DFT results

With HSE06, we obtain for Np2Te5 in P42/nmc (+1.5% uniaxial strain along [110]) a calculated band-gap energy of 0.0 eV.